Task: estimate the DFT (r2SCAN) result for AuZr2S4 (space group Fd-3m).
Answer: interband ε2 (3 eV) 9.1 and interband ε2 (5 eV) 6.1

Task: estimate the DFT (r2SCAN) result for Y8PSe4S3 (space group R-3m).
Answer: interband ε2 (0.5 eV) 74, interband ε2 (0.75 eV) 19, interband ε2 (1 eV) 7.5, interband ε2 (1.25 eV) 17, interband ε2 (1.5 eV) 15 and interband ε2 (2 eV) 4.5

Task: estimate the DFT (r2SCAN) result for Sr2Pd4Ga3Sn (space group P-4m2, tetragonal).
Answer: interband ε2 (3 eV) 5.3 and interband ε2 (5 eV) 5.7

Task: estimate the r2SCAN+rVV10 result for La2PTe (space group R-3m, rhombohedral).
Answer: interband ε2 (3 eV) 5.6 and interband ε2 (5 eV) 8.8

Q: What does DFT (r2SCAN) give for La3Ag2Sn (space group Cmmm, orthorhombic)?
A: The interband ε2 (0.5 eV) is 52, the interband ε2 (0.75 eV) is 35, the interband ε2 (1 eV) is 28, the interband ε2 (1.25 eV) is 23, the interband ε2 (1.5 eV) is 22 and the interband ε2 (2 eV) is 15.

Q: What does DFT (r2SCAN) give for Ni3Al2Si (space group Cmmm, orthorhombic)?
A: The interband ε2 (0.5 eV) is 21, the interband ε2 (0.75 eV) is 21, the interband ε2 (1 eV) is 16, the interband ε2 (1.25 eV) is 16, the interband ε2 (1.5 eV) is 21 and the interband ε2 (2 eV) is 15.

Task: estimate the DFT (r2SCAN) result for Ca4AgGa (space group P4/mmm, tetragonal).
Answer: interband ε2 (0.5 eV) 61, interband ε2 (0.75 eV) 24, interband ε2 (1 eV) 23, interband ε2 (1.25 eV) 21, interband ε2 (1.5 eV) 13 and interband ε2 (2 eV) 5.2

Task: estimate the DFT (r2SCAN) result for AgZn5 (space group Amm2, orthorhombic).
Answer: interband ε2 (3 eV) 14 and interband ε2 (5 eV) 2.0

Q: What does DFT (r2SCAN) give for TaPd3Zn2 (space group P4/mmm, tetragonal)?
A: The interband ε2 (0.5 eV) is 50, the interband ε2 (0.75 eV) is 48, the interband ε2 (1 eV) is 38, the interband ε2 (1.25 eV) is 29, the interband ε2 (1.5 eV) is 23 and the interband ε2 (2 eV) is 17.

Q: What does DFT (r2SCAN) give for NiAs-type CrSb?
A: The interband ε2 (3 eV) is 17 and the interband ε2 (5 eV) is 9.5.

Q: What does DFT (r2SCAN) give for La3Mg2Ni4 (space group C2/m, monoclinic)?
A: The interband ε2 (0.5 eV) is 70, the interband ε2 (0.75 eV) is 55, the interband ε2 (1 eV) is 42, the interband ε2 (1.25 eV) is 34, the interband ε2 (1.5 eV) is 27 and the interband ε2 (2 eV) is 19.

Q: What does DFT (r2SCAN) give for Sr2Ir2In (space group Immm, orthorhombic)?
A: The interband ε2 (3 eV) is 10 and the interband ε2 (5 eV) is 4.9.

Q: What does DFT (r2SCAN) give for TaIrSi (space group P2_1/m, monoclinic)?
A: The interband ε2 (3 eV) is 19 and the interband ε2 (5 eV) is 11.

Task: estimate the DFT (r2SCAN) result for Mg3Pt2 (space group C2/m, monoclinic).
Answer: interband ε2 (3 eV) 7.5 and interband ε2 (5 eV) 4.7

Q: What does DFT (r2SCAN) give for SrNiIn3 (space group I4mm, tetragonal)?
A: The interband ε2 (0.5 eV) is 45, the interband ε2 (0.75 eV) is 35, the interband ε2 (1 eV) is 28, the interband ε2 (1.25 eV) is 22, the interband ε2 (1.5 eV) is 21 and the interband ε2 (2 eV) is 13.

Task: estimate the DFT (r2SCAN) result for Mg3Zn4Ga4 (space group Immm, orthorhombic).
Answer: interband ε2 (0.5 eV) 76, interband ε2 (0.75 eV) 41, interband ε2 (1 eV) 20, interband ε2 (1.25 eV) 15, interband ε2 (1.5 eV) 16 and interband ε2 (2 eV) 54